{"formula": "CH3NCH2 adsorbed on Si-terminated tetragonal MoSi2(112)", "xc": "rev-vdW-DF2", "adsorption zero-point energy difference, adsorbed minus free state [eV]": 0.06, "net atoms-in-molecules (AIM) charge of the adsorbate [e]": -1.30, "adsorption-induced work function shift Δφ for a surface area of 1.24 nm² per adsorbate [eV]": -0.41, "ω_max of the adsorbate (harmonic) [cm-1]": 2990}
{"formula": "low-density a-InGaZnO4 (ρ = 4.75 g/cm³)", "case": "In atom (neighbours O at 2.02, 2.09, 2.10 and 2.16 Å; nearest metal In at 3.23 Å; 2.33 Å from the defect) at an O vacancy (charge +1; the missing O was bonded to 3 In and 1 Ga; nearest metals In at 2.0 Å, In at 2.3 Å, In at 2.5 Å, Ga at 2.7 Å and Zn at 3.5 Å)", "xc": "HSE06 on r2SCAN geometries", "remark": "not checked against measurements; a learned potential made the glass; this method's Ga and In couplings were 30 to 70% too small in two measured radicals; the isotropic part lacks core polarization; this form is never the stable one in HSE06", "isotropic hyperfine constant A_iso of ¹¹⁵In [MHz]": 542, "¹¹⁵In hyperfine coupling tensor principal component (smallest in magnitude) [MHz]": 518, "A_mid(¹¹⁵In) (hyperfine principal value of intermediate magnitude) [MHz]": 521, "principal value of A(¹¹⁵In) with the largest magnitude [MHz]": 587}